DFT results

At the rev-vdW-DF2 level, HgNa4P2 (R-3m) shows a mean electron effective mass of 0.21 electron masses.
At the PBE level, B2Co3Pd (Fmm2) (no spin) (remark: doubtful: it includes the strain energy of another functional's geometry) shows an energy relative to the ferromagnetic start of 59.87 meV per Co atom.
At the PBEsol level, FeNiPdPt (Pmmm) (-1% uniaxial strain along [010]) shows a density of states within about 0.2 eV of the Fermi level of 0.853 states/eV per atom, a mean Fermi velocity of 3.205 10⁵ m/s, a spin polarisation near the Fermi level of -53.59 %, a largest spin moment on one atom of 3.087 μB, an energy relative to the unstrained cell of 0.776 meV/atom and a uniaxial stress, positive in tension of -1.746 GPa.
At the r²SCAN level, CoMo2Ni (Pmmm) (remark: doubtful: it includes the strain energy of another functional's geometry) shows a formation energy of 0.1 eV per atom.
According to PBEsol, Co6NbTa (P-6m2) (+0.75% uniaxial strain along [11-20]) has a density of states within about 0.2 eV of the Fermi level of 0.986 states/eV per atom.
According to PBE, C7Nb3Ta4 (R-3m) (-1% biaxial strain in the (0001) plane) has a lattice constant a of 3.136 Å, a lattice constant c of 54.70 Å, a density of 11.62 g/cm³, a mean distance to the nearest neighbour of 2.224 Å, a shortest distance from Nb to its first shell of neighbours of 2.229 Å and a longest distance from Nb to its first shell of neighbours of 2.242 Å.
At the PBE level, Co3Rh (R-3m) shows a density of states within about 0.2 eV of the Fermi level of 1.239 states/eV per atom, a mean Fermi velocity of 2.948 10⁵ m/s, a spin polarisation near the Fermi level of -54.02 % and a largest spin moment on one atom of 1.799 μB.
According to SCAN, N2TaW (P3m1) has a density of states within about 0.2 eV of the Fermi level of 0.733 states/eV per atom and a mean Fermi velocity of 2.757 10⁵ m/s.
At the PET-OMat-S (machine-learned potential) level, a sheet of MoTe2 (-1.2% biaxial strain in its plane) shows a lowest optical phonon at the zone centre (negative if imaginary) of 114.9 cm⁻¹.
At the PBE level, Ag7Ni (Cmmm) shows a calculated band gap of 0.0 eV.
At the PBE+SOC level, Cl2KRb (P4/mmm) (-2.4% uniaxial strain along [001]) shows an energy relative to the unstrained cell of 2.435 meV/atom and a uniaxial stress, positive in tension of -1.106 GPa.
According to SevenNet-0 (machine-learned potential), Hf2GeO6 (I4/mmm) (remark: without LO-TO splitting) has a highest zone-center phonon frequency of 654 cm⁻¹.
According to r²SCAN, ZrSi7C8 (Pm) has a calculated smallest direct gap of 1.994 eV.
According to LDA, B3GaN2P2 (Pmm2) (at 2 GPa) has a mean electron effective mass of 0.47 electron masses.
At the LDA level, MgO2Zn (R3m) (+1% biaxial strain in the (10-10) plane) shows a calculated band gap of 1.5 eV. In the lab, Mg0.5Zn0.5O (alloy) shows a band gap of 4.5 eV (film, metastable solid solution).
At the PBE+D3 level, CsF2Rb (P4/mmm) shows a mean electron effective mass of 0.44 electron masses.
At the PBE level, N2VZr (P4/mmm) shows a volume of 11 Å³ per atom.
According to rVV10, NbReMo2S8 (P-6m2) has a density of states within about 0.4 eV of the Fermi level of 0.416 states/eV per atom, a shear modulus (Hill average) of 26.20 GPa, a Young's modulus (Hill average) of 67.55 GPa, an elastic constant C11 of 150.8 GPa, an elastic constant C12 of 67.87 GPa and an elastic constant C13 of 12.33 GPa.
At the MACE-MPA-0 (machine-learned potential) level, Ge2O6Sn (C222) shows a formation energy of -1.6 eV per atom.
According to LDA, Ga2SeTe2 (R-3m) has a formation energy of -0.2 eV per atom.
At the rev-vdW-DF2 level, thortveitite-type Ge2In2O7 (C2/m) (+2% uniaxial strain along [010]) shows a calculated band gap of 1.9 eV. As measured, unstrained Ge2In2O7 (C2/m) has a band gap of 4.43 eV.
At the PBE level, FRb (F-43m) shows a static dielectric constant of 4. Measurements on FRb (NaCl structure, Fm-3m) find a static permittivity of 6.5 (300 K).
At the r²SCAN level, Ta2O5 (Cm) shows a mean electron effective mass of 2.31 electron masses.
At the PET-OMAD-S (machine-learned potential) level, Ti2HfCN2 (Imm2) (+0.5% uniaxial strain along [100]) shows an energy relative to the unstrained cell of 0.330 meV/atom and a uniaxial stress, positive in tension of 2.061 GPa.